{"compound": "magnesium oxide (MgO)", "system": "Sb_i, at the energy minimum of the migration path", "method": "HSE06", "remark": "not checked against measurements", "lowest principal value of the elastic dipole (positive if it expands the crystal) (charge -1, Fermi level at the valence band top) [eV]": 48.3, "middle principal value of the elastic dipole (positive if it expands the crystal) (charge -1, Fermi level at the valence band top) [eV]": 58.5, "highest principal value of the elastic dipole (positive if it expands the crystal) (charge -1, Fermi level at the valence band top) [eV]": 58.5}
{"compound": "m-hafnium oxide", "system": "(Ca_Hf + Ta_Hf) complex, ground-state structure at each charge state q", "method": "HSE06", "remark": "the pair may not be bound; the supercell may bias an open shell's anisotropy; not checked against measurements", "lowest principal value of the elastic dipole (positive if it expands the crystal) (charge -3, Fermi level at the valence band top) [eV]": 6.7, "middle principal value of the elastic dipole (positive if it expands the crystal) (charge -3, Fermi level at the valence band top) [eV]": 10.5, "highest principal value of the elastic dipole (positive if it expands the crystal) (charge -3, Fermi level at the valence band top) [eV]": 22.3}